r2SCAN+rVV10 run on (10-10) MgFe2 surface [P6_3/mmc, hexagonal], 8.3 Å thick film finished: D(E) averaged from about 0.2 eV below to about 0.2 eV above EF = 0.663 states/eV per atom, electron spin polarization in an energy window around EF = -55.56 %, maximum site-projected spin moment = 2.999 μB
v2-sregTM run on BaPdAlSi2 [I-4m2, tetragonal] finished: D(E) averaged from about 0.2 eV below to about 0.2 eV above EF = 0.285 states/eV per atom
r2SCAN+SOC run on (010) Ca2PdAu surface [P2_1/m, monoclinic], 8.9 Å thick film finished: D(E) averaged from about 0.2 eV below to about 0.2 eV above EF = 0.475 states/eV per atom
GGA-PBEsol run on (110) BaSrIn surface [F-43m, cubic], 14.4 Å thick film finished: D(E) averaged from about 0.2 eV below to about 0.2 eV above EF = 1.410 states/eV per atom
GGA-PBEsol run on Sr2IrGa2 [C2/m, monoclinic] finished: D(E) averaged from about 0.2 eV below to about 0.2 eV above EF = 0.617 states/eV per atom, G_VRH = 18.63 GPa, E_Hill = 49.44 GPa, Poisson's ratio (Voigt–Reuss–Hill average) = 0.327, vL (polycrystal) = 3.269 km s⁻¹, transverse acoustic velocity vT in polycrystalline form = 1.657 km s⁻¹
r²SCAN run on (100) Y3GaSi3 surface [Imm2, orthorhombic], 9.7 Å thick film finished: D(E) averaged from about 0.2 eV below to about 0.2 eV above EF = 0.591 states/eV per atom
HSE run on LaCu2P2 [P-3m1, trigonal] finished: D(E) averaged from about 0.2 eV below to about 0.2 eV above EF = 0.456 states/eV per atom
BLYP run on (10-10) YTaN2 surface [R-3m, rhombohedral], 5.6 Å thick film finished: D(E) averaged from about 0.2 eV below to about 0.2 eV above EF = 0.551 states/eV per atom
HISS run on Cu8In [I4/mmm], (100) surface, 7.8 Å film (remark: doubtful) finished: D(E) averaged from about 0.2 eV below to about 0.2 eV above EF = 0.218 states/eV per atom
r²SCAN run on NaTiS2, (11-20) film, about 10 Å thick, with Li for the outermost Na (remark: doubtful: the cells may be in different spin or electronic states, so their differences needn't come from the stated change) finished: D(E) averaged from about 0.2 eV below to about 0.2 eV above EF = 0.342 states/eV per atom
GGA-PBEsol run on CoPt2Ni4, (100) film, about 8 Å thick (on the ordered crystal's own axes), with Au for the outermost Pt finished: D(E) averaged from about 0.2 eV below to about 0.2 eV above EF = 1.495 states/eV per atom, electron spin polarization in an energy window around EF = -73.52 %, maximum site-projected spin moment = 1.860 μB
GGA-PBEsol run on Sc3GaO [P63/mmc], (10-10) surface, 5.3 Å film (remark: doubtful) finished: D(E) averaged from about 0.2 eV below to about 0.2 eV above EF = 0.798 states/eV per atom
HSE run on (110) Ti2NbPd surface [P4/mmm, tetragonal], 4.5 Å thick film finished: D(E) averaged from about 0.2 eV below to about 0.2 eV above EF = 0.927 states/eV per atom
GGA-PBEsol run on La6In2Sb [P-62m, hexagonal] finished: D(E) averaged from about 0.2 eV below to about 0.2 eV above EF = 1.230 states/eV per atom, G_VRH = 10.31 GPa, E_Hill = 28.72 GPa, second-order elastic constant C11 = 67.90 GPa, second-order elastic constant C12 = 38.07 GPa, second-order elastic constant C13 = 42.35 GPa
optB88-vdW run on ZrPd5In4 [P4/mmm, tetragonal] finished: D(E) averaged from about 0.2 eV below to about 0.2 eV above EF = 0.420 states/eV per atom
GAM run on (001) InAu3Sn surface [Pmmn, orthorhombic], 9.8 Å thick film finished: D(E) averaged from about 0.2 eV below to about 0.2 eV above EF = 0.332 states/eV per atom